Calculated properties

Compound; Symmetry; Case; Theory; Remark; Result; measured
solid Sc(C5HMe4)2(allyl) (C5HMe4 has SMILES Cc1c(C)c(C)[cH-]c1C); -; molecular crystal, space group P21/c, 4 formula units per primitive cell; rev-vdW-DF2; -; "mass density 1.219 g/cc; lattice repeat distance along the unique axis 14.609 Å"; -
Ru(0001)-p(2×2)-O (θ = 1/4, hcp sites); -; "Cl atom (bonded to Al; one of 2 alike) of intact adsorbed AlCl3, coverage 0.99 per nm²"; RPBE ΔSCF on r2SCAN+rVV10 geometries; its lab check passed, but had no case like this; Cl 2p3/2 BE (vs. E_F, one-point calibration to experiment) 198.76 eV; -
freestanding (-111)-oriented monoclinic ZrO2 (P21/c) thin film with a thickness of 6 cation layers; -; bare, doped with 2 La for Zr and 1 O vacancy per 44 Å² cell, dopants in the second cation layer; LDA on r2SCAN+rVV10 geometries; not checked against measurements; "dopant solution energy (source: hexagonal La2O3, sink: monoclinic ZrO2) 0.422 eV per La; dopant-induced shift in the vacuum-level step ΔE_vac (dopant side minus far side) -0.67 eV"; -
wurtzite AlN; #186; interstitial Mn atom; DD-RSH-CAM; "a lower state may be missing; less sure for a partly filled d or f shell; a charge may not be stable; this method missed its lab check"; "(4+/3+) thermodynamic transition level above the valence band edge 0.08 eV; (4+/3+) thermodynamic transition level below the conduction band edge 6.32 eV; (0/2-) thermodynamic transition level above the valence band edge 6.15 eV; (0/2-) thermodynamic transition level below the conduction band edge 0.24 eV"; -
gaseous SiMe3(OAc)⁺; -; doublet, cation of: (acetato)trimethylsilane; ωB97X-D3(BJ); -; "Si Hirshfeld charge 0.53 e; least positive q_Hirshfeld on one Me ligand 0.04 e; maximum Hirshfeld charge on a single methyl ligand 0.22 e; Hirshfeld charge on the acetato ligand 0.17 e; Hirshfeld atomic spin population of silicon 0.12; min. Hirshfeld spin pop., single CH3 ligand 0.04"; -
underdense amorphous InGaZnO4 of density 5.53 g/cm³; -; O atom (bonded to 1 In, 1 Ga and 1 Zn at 1.91 to 2.13 Å), defect-free, quenched sample 2; LAK on r2SCAN geometries; "such values missed their lab check; a learned potential made the glass"; ¹⁷O QCC (C_Q) 5.00 MHz; -
monoclinic HfO2; #14; Cu at the Hf position, charge 0, spin 1/2, about C1 symmetry, nucleus: O with 3 Hf at 2.07 to 2.15 Å, 2.66 Å from the atom with the most spin; HSE06; a lower, rearranged state exists; N_p↑ − N_p↓ in the atom's PAW sphere 0.024 electrons; -
4H-SiC; #186; interstitial Ta atom, net spin 1 μB at charge +2 and 0 μB at charge +1; HSE06; -; "(2+/+) thermodynamic transition level above the valence band edge 1.68 eV; (2+/+) thermodynamic transition level below the conduction band edge 1.46 eV"; -
aqueous cleavage of the Hf-N bond of Hf(NH2)3-NHHf(NH2)3 (a cluster model of a nitrogen-rich nitride of Hf) by H2O2 (keeping its O-O bond); -; 3 further explicit waters, etchant at 1 mol/L, a path on which the metal first binds the new group; PBE0-D3(BJ)/SMD//B3LYP-D4; "this method missed its lab check; rough, as its top isn't a saddle; the metal has fewer neighbors than in many solids, so may react far more easily than its film; the metal may hold too few waters; ωB97M-V's barriers on metals are below measured ones; forms with a further bridge, which can be much lower, were left out"; "effective activation Gibbs energy at 25 °C (maximum rise above the lowest preceding minimum, reactants and off-path minima included) 46.9 kJ mol⁻¹; base-10 logarithm of the per-bond Eyring rate in s⁻¹ at 25 °C and an etchant concentration of 1 mol L⁻¹ 4.6"; -
Σ5 (430)/(100)[001] asymmetric tilt grain boundary in fluorite CoSi2; -; -; r2SCAN; "not checked against measurements; may include another fault beside the boundary; a lower structure may exist"; work of separation relative to the crystal's relaxed free surfaces 3.68 J m-2; -
SiF3-OSiH3 + NH4⁺/F⁻ (aqueous Si–O cleavage, SiO2 cluster model); -; 3 further explicit waters, etchant at 1 mol/L, its parts already together, associative path; ωB97M-V/C-PCM//B3LYP-D4; this method missed its lab check; "TS4 Gibbs energy ΔG referenced to the separate reactants at 25 °C (Si–O bond rupture) -0.8 kJ mol⁻¹; Gibbs free energy change from the separated reactants to the product complex at 25 °C -18.7 kJ mol⁻¹"; -
the gas-phase dissociative ionization e⁻ + Fe(CO)3(NCMe) → Fe(CO)3⁺ + MeCN + 2 e⁻; -; NCMe: acetonitrile; r2SCAN-D4//ωB97X-D3(BJ); not checked against measurements; minimum energy thermochemically required for the reaction at 0 K 9.24 eV; -
third transition state for Ga–P bond cleavage in Ga(OH)2(H2O)-PH2 (GaP cluster model) by HCl in water; -; "3 further explicit waters, etchant at 1 mol/L, its parts already together, a path on which the metal first binds the new group; at this point: Ga-P breaks"; B3LYP-D4/C-PCM; -; "length of the Ga–P bond to the leaving group 3.084 Å; imag. freq. (abs. value) 61 cm⁻¹"; -
a Si dangling bond (backed by two O and one Si) near the interface of SiO2 on Si(001) (model 2); -; 0.9 Å into the amorphous SiO2 from interface 1, Fermi level at the VBM of Si, against H2 molecules; HSE06; "one site in one model; a nearby site is lower; a lower state of another sort isn't counted; not checked against measurements"; "defect formation energy from the H-passivated site, charge state 0 1.46 eV; defect formation energy from the H-passivated site, charge state -1 2.78 eV"; -
In-Zn-O in the amorphous phase (In:Zn at. ratio 1:3); -; "O vacancy (charge +1; the missing O was bonded to 4 Zn; nearest metals Zn at 1.7 Å, Zn at 2.0 Å, Zn at 2.4 Å, Zn at 2.5 Å and Zn at 3.4 Å)"; HSE06; "not checked against measurements; a learned potential made the glass"; energy with respect to the mean of the two adjacent charge states (positive means this state is never stable) 0.34 eV; -
a free-standing (010) film of 6 cation layers cut from monoclinic (P21/c) Hf0.5Zr0.5O2; -; Hf and Zr in alternate planes, with 1 × (3 O replaced by 2 N) on each face per 27 Å² cell; r2SCAN+rVV10; "not checked against measurements; the k-mesh can miss a band edge"; "ionization energy of the surface with the higher vacuum level 7.25 eV; ionization energy (IE) on the side with the lower vacuum energy 5.17 eV; electron affinity of the surface with the higher vacuum level 4.87 eV; electron affinity relative to the lower of the film's two vacuum levels 2.79 eV; computed band gap (counting any surface states) 2.38 eV"; -
single W adatom on a pseudomorphic W monolayer on Ta(110); -; -; transition-state theory on PBEsol with r2SCAN+rVV10's prefactor; "not checked against measurements; the added element's arrangement is assumed"; "jump rate per path along the easiest diffusion direction at 25 °C 1.1e-08 s⁻¹; jump rate per path along the easiest diffusion direction at 100 °C 0.00013 s⁻¹; jump rate per path along the easiest diffusion direction at 250 °C 6.4 s⁻¹; jump rate per path along the easiest diffusion direction at 400 °C 2500 s⁻¹"; -
C diffusion along the coincidence interface of Rh(111) with O-terminated α-quartz SiO2(0001); -; matched at 13:4 surface cells, rotated by 13.9°, SiO2 strained by -1.5% and -1.5%; PBEsol; "the same calculation in r2SCAN missed its lab check; an idealized interface"; "relative stability of substitutional C (energy above the lowest-energy C state there) 0.63 eV; interstitial carbon energy relative to the most stable carbon state there 0.00 eV"; -
decomposition of surface-bound CH3NH2 to surface-bound CH3 and NH2 on silicon-terminated Mo3Si(110); -; -; r2SCAN+rVV10//rev-vdW-DF2; the same calculation in rev-vdW-DF2 missed its lab check; "activation energy (E_a) relative to the adsorbed reactant state 2.25 eV; transition-state level on the energy profile, with the gas-phase reactant as zero 0.89 eV"; -
β-Si3N4(0001) with 6.0 NH2 and 6.0 NH per nm²; -; C atom (bonded to H, O and 2 C) of intact adsorbed AlMe2(OiPr), coverage 0.67 per nm²; HSE06 ΔSCF on r2SCAN+rVV10 geometries; its lab check passed, but had no case like this; C 1s BE (vs. E_vac of the adsorbate-free surface, one-point calibration to experiment) 290.13 eV; -
first intermediate in the cleavage of the Ta–O bond of the Ta2O5 cluster model TaO(OH)2-OTaO(OH)2 by H2SO4 in aqueous solution; -; "3 further explicit waters, etchant at 1 mol/L, its parts already together, a path on which the metal first binds the new group; at this point: with the bond whole and a new group other than water on the metal"; B3LYP-D4/C-PCM; -; length of the Ta–O bond to the leaving group 1.934 Å; -
amorphous In-Ga-Zn oxide (In:Ga:Zn = 2:1:2); -; "O atom (bonded to 1 Ga and 2 Zn; to 1 Ga and 3 Zn without the defect; 3.24 Å from the defect) at interstitial H (charge -1; as H on metal; nearest metals Zn at 1.6 Å, In at 2.1 Å, Zn at 2.5 Å, Ga at 2.5 Å and Zn at 3.2 Å)"; r2SCAN; "such values missed their lab check; a learned potential made the glass; usually not the lowest form at this charge; includes a lasting rearrangement of the glass"; "¹⁷O QCC (C_Q) 4.13 MHz; EFG tensor asymmetry 0.55"; -
gas-phase ion-pair formation e⁻ + Ru(cod)(CO)2 → Ru(CO)2⁻ + cod⁺ + e⁻; -; cod: 1,5-cyclooctadiene; PBE0-D3(BJ)//ωB97X-D3(BJ); not checked against measurements; minimum energy thermochemically required for the reaction at 0 K 9.71 eV; -
In-Zn-O in the amorphous phase (In:Zn at. ratio 1:2); -; "Zn atom (bonded to 4 O; 3.82 Å from the defect) at interstitial H (charge -1; as a hydroxyl; nearest metals Zn at 2.3 Å, Zn at 2.4 Å, Zn at 2.5 Å, In at 2.8 Å and Zn at 3.0 Å)"; r2SCAN; "not checked against measurements; a learned potential made the glass; metals trap two of the electrons, and in HSE06 such forms are almost never as stable as charge +1; without the cell's charged background, about 0.2 eV higher per unit of positive charge; with the core hole its sign may differ"; "ΔE_B(Zn 1s, initial state) with respect to the pristine-film Zn average -0.14 eV; defect-induced initial-state shift in the Zn 1s binding energy of the same atom -0.26 eV"; -
aqueous oxidation of the Si-H bond of SiH-H on an edge of a ten-atom cage cut from silicon and capped with H, as on a (100) face (a cluster model of silicon) by peracetic acid; -; 3 further explicit waters, etchant at 1 mol/L, multistep oxidation; LC-ωPBE-D3(BJ)/SMD//B3LYP-D4; "this method missed its lab check; in ωB97M-V/SMD it lies below a neighboring minimum, so is no barrier from that side"; free energy of TS1 with respect to the isolated reactants at 25 °C (Si–O formation with 2 H transfers) 93.6 kJ mol⁻¹; -
MnP-type NiSi; Pnma; vanadium (V, which isn't a vacancy) on Ni's site; r2SCAN; not checked against measurements; "lowest eigenvalue of the elastic dipole tensor (positive for lattice expansion) 3.6 eV; median of the three elastic dipole tensor eigenvalues (positive when the crystal tends to expand) 6.2 eV; elastic dipole tensor, max. principal value (> 0 for expansion) 8.7 eV"; -
the reaction CH3CH* → CH2CH* + H* on Si-terminated ZrSi2(021) (axes c < a < b); -; -; harmonic transition-state theory on r2SCAN+rVV10//rev-vdW-DF2; the same calculation in rev-vdW-DF2 missed its lab check on barriers; "log10 of the forward rate constant in s⁻¹ at 200 °C 8.2; log10 of the forward rate constant in s⁻¹ at 300 °C 9.0; log10 of the forward rate constant in s⁻¹ at 400 °C 9.5; log10 of the reverse rate coefficient in s⁻¹ per surface site at 300 °C, for unit coverages of the reacting species 4.7"; -
diamond cubic Si; #227; interstitial Mg atom, net spin 1 μB at charge +1 and 0 μB at charge 0; HISS; "depends on the cell's size; this method missed its lab check"; "(+/0) thermodynamic transition level above the valence band edge 1.38 eV; (+/0) thermodynamic transition level below the conduction band edge 0.03 eV"; Si (Fd-3m): defect level below the conduction band 0.1075 eV (for Mg, donor, interstitial Mg(0))
CO on clean Ti(0001); -; coverage 0.84 per nm², intact; RPBE; the slab's magnetism is unchecked; length of the shortest adsorbate-to-surface C-Ti bond 1.97 Å; -
silicon-doped Pca2_1 ZrO2 (6.25% of cation sites) with the dopants filling neighbouring cation planes perpendicular to the polar c axis successively; -; stress-free, Zr30Si2O64 cell, uniform polarization reversal with the polar and spacer layers swapping roles; r2SCAN+rVV10; "this method missed its lab check; real films switch at far lower fields"; "intrinsic coercive field from max. dE/dP along the path, forward switching 4.0 MV/cm; theoretical intrinsic coercivity from the steepest slope of the polarization-reversal path, backward 11.1 MV/cm"; -
MgO; Fm-3m; Re on Mg's site; r2SCAN with HSE06 band edges; "spin-orbit coupling matters here, and is left out; less sure for a partly filled d or f shell; an unsure finite-size correction; the carriers may be the host's own; a charge may not be stable; the host's gap may be too narrow"; "(4+/3+) thermodynamic transition level above the valence band edge 0.40 eV; (4+/3+) thermodynamic transition level below the conduction band edge 6.13 eV"; -
the gas-phase dissociative electron attachment e⁻ + ZrMeCl → ZrMe + Cl⁻; -; -; ωB97M-V//ωB97X-D3(BJ); "not checked against measurements; a ground state's spin is unsure"; minimum energy thermochemically required for the reaction at 0 K 1.57 eV; -